Computed values

Q: What does r²SCAN give for monoclinic Sr2CaPtO6 (P21/c)?
A: The partial DOS of Sr 4d states at E_F per eV and Sr atom is 0.067, the partial DOS of Ca 3d states at E_F per eV and Ca atom is 0.060, the partial DOS of Pt 5d states at E_F per eV and Pt atom is 1.31 and the partial DOS of O 2p states at E_F per eV and O atom is 0.36.